A defect pair of O replacing C and a C vacancy in 4H-CSi [P6₃mc, #186] (on the hexagonal site of C and the quasi-cubic site of C, net spin 0 μB at charge +2 and 1 μB at charge +1) was studied in HISS (remark: from an extrapolated curve; such barriers missed their lab check, and real ones can be far lower), where its classical electron trapping barrier from configuration-coordinate potential energy curves, defect charge +2 before capture equals 1.08 eV. Within DD-r2SCAN, a defect pair of C replacing O and Sn replacing Hf in monoclinic HfO₂ (on the O site with 3 Hf neighbours at a mean 2.08 Å, net spin 2 μB at charge 0 and 1 μB at charge -1, in a metastable form at charge -1) (remark: one charge is never the lowest (negative U); the spin is unsure; such barriers missed their lab check, and real ones can be far lower) is found to have a classical electron trapping barrier from configuration-coordinate potential energy curves, defect charge 0 before capture of 0.75 eV and an electron capture barrier from Marcus theory (initial charge state 0) of 0.76 eV. Sr replacing Zr in monoclinic O₂Zr [P2₁/c, #14] (net spin 2 μB at charge +2 and 1 μB at charge +1, in a metastable form at charge +1) was studied in HISS (remark: the same atoms are lower as another defect; the host also self-traps holes; from an extrapolated curve; such barriers missed their lab check, and real ones can be far lower), where its Eb,p (classical, CC diagram, q = +1 before capture) equals 0.05 eV and its Marcus barrier height for hole trapping at the defect with charge +1 equals 0.05 eV. Hf on Ga's site next to a vacancy of Ga in β-Ga2O3 [C2/m] (on the Ga site with 4 O neighbours at a mean 1.84 Å and the Ga site with 4 O neighbours at a mean 1.84 Å, net spin 1 μB at charge -1 and 0 μB at charge -2, in a metastable form at charge -2) was studied in r2SCAN meta-GGA (remark: it has rearranged away from the named sites; one charge is never the lowest (negative U); such barriers missed their lab check, and real ones can be far lower), where its classical electron trapping barrier from configuration-coordinate potential energy curves, defect charge -1 before capture equals 0.05 eV and its electron capture barrier from Marcus theory (initial charge state -1) equals 0.15 eV. Within r2SCAN meta-GGA, a defect pair of C replacing As and a Ga vacancy in AsGa (net spin 2 μB at charge -2 and 1 μB at charge -3) (remark: the pair isn't bound at some charges; such barriers missed their lab check, and real ones can be far lower) is found to have a classical electron trapping barrier from configuration-coordinate potential energy curves, defect charge -2 before capture of 0.16 eV, an electron capture barrier from Marcus theory (initial charge state -2) of 0.27 eV and a Marcus barrier height for hole trapping at the defect with charge -3 of 0.44 eV. Al replacing Ti in anatase O₂Ti [I4₁/amd, #141] (net spin 1 μB at charge 0 and 0 μB at charge -1) was studied in r2SCAN meta-GGA (remark: the same atoms are lower as another defect; the host also self-traps holes; from an extrapolated curve; such barriers missed their lab check, and real ones can be far lower), where its Eb,p (classical, CC diagram, q = -1 before capture) equals 0.14 eV and its Marcus barrier height for hole trapping at the defect with charge -1 equals 0.18 eV. Sb replacing Hf in HfO₄Zr [Pc, #7] (net spin 1 μB at charge -2 and 0 μB at charge -3, in a metastable form at charge -3) was studied in DD-r2SCAN (remark: one charge is never the lowest (negative U); the same atoms are lower as another defect; from an extrapolated curve; such barriers missed their lab check, and real ones can be far lower), where its classical electron trapping barrier from configuration-coordinate potential energy curves, defect charge -2 before capture equals 0.09 eV and its electron capture barrier from Marcus theory (initial charge state -2) equals 0.03 eV. Within DD-r2SCAN, Ti on In's site next to a vacancy of In in bixbyite In2O3 [Ia-3] (on the In site with 6 O neighbours at a mean 2.18 Å and the In site with 6 O neighbours at a mean 2.19 Å, net spin 1 μB at charge -1 and 0 μB at charge -2, in a metastable form at charge -1) (remark: one charge is never the lowest (negative U); the host also self-traps holes; from an extrapolated curve; such barriers missed their lab check, and real ones can be far lower) is found to have an Eb,p (classical, CC diagram, q = -2 before capture) of 0.26 eV. A defect pair of Al on a lattice site and Pt on a lattice site in Si (net spin 1 μB at charge 0 and 0 μB at charge -1) was studied in DD-r2SCAN (remark: the spin is unsure; from an extrapolated curve; such barriers missed their lab check, and real ones can be far lower), where its classical electron trapping barrier from configuration-coordinate potential energy curves, defect charge 0 before capture equals 0.17 eV. Ag replacing Mg in MgO (net spin 1 μB at charge +2 and 2 μB at charge +1) was studied in DD-r2SCAN (remark: the carrier changes its orbital on the way; from an extrapolated curve; such barriers missed their lab check, and real ones can be far lower), where its Eb,p (classical, CC diagram, q = +1 before capture) equals 0.01 eV. A defect pair of S replacing N and a Ga vacancy in GaN (net spin 2 μB at charge 0 and 1 μB at charge -1) was studied in HSE06 hybrid DFT (remark: from an extrapolated curve; such barriers missed their lab check, and real ones can be far lower), where its classical electron trapping barrier from configuration-coordinate potential energy curves, defect charge 0 before capture equals 0.47 eV and its Eb,p (classical, CC diagram, q = -1 before capture) equals 0.51 eV. Within HISS, N replacing O in corundum (Al₂O₃) (net spin 1 μB at charge 0 and 0 μB at charge -1) (remark: such barriers missed their lab check, and real ones can be far lower) is found to have an Eb,p (classical, CC diagram, q = -1 before capture) of 0.70 eV and a Marcus barrier height for hole trapping at the defect with charge -1 of 0.63 eV. Vanadium replacing Zn in OZn (net spin 0 μB at charge +3 and 1 μB at charge +2) was studied in HISS (remark: from an extrapolated curve; such barriers missed their lab check, and real ones can be far lower), where its classical electron trapping barrier from configuration-coordinate potential energy curves, defect charge +3 before capture equals 0.38 eV. Within DD-r2SCAN, vanadium (V, which isn't a vacancy) on Ge's site in rutile GeO2 [P42/mnm] (net spin 1 μB at charge 0 and 2 μB at charge -1) (remark: such barriers missed their lab check, and real ones can be far lower) is found to have a classical electron trapping barrier from configuration-coordinate potential energy curves, defect charge 0 before capture of 0.32 eV, an electron capture barrier from Marcus theory (initial charge state 0) of 0.32 eV, an Eb,p (classical, CC diagram, q = -1 before capture) of 1.13 eV and a Marcus barrier height for hole trapping at the defect with charge -1 of 1.08 eV. O on N's site next to a vacancy of N in beta-Si3N4 [P63/m] (on the N site with 3 Si neighbours at a mean 1.73 Å and the N site with 3 Si neighbours at a mean 1.74 Å, net spin 0 μB at charge +2 and 1 μB at charge +1, in a metastable form at charge +1) was studied in HISS (remark: one charge is never the lowest (negative U); the pair isn't bound at some charges; from an extrapolated curve; such barriers missed their lab check, and real ones can be far lower), where its classical electron trapping barrier from configuration-coordinate potential energy curves, defect charge +2 before capture equals 1.26 eV.